Calculated properties

PBE+D3(BJ) run on cubic Mg4SnSiO8 (F-43m) finished: ΔH_mix relative to Mg2SiO4 (Fd-3m) and Mg2SnO4 (Fd-3m) = 33.25 meV atom⁻¹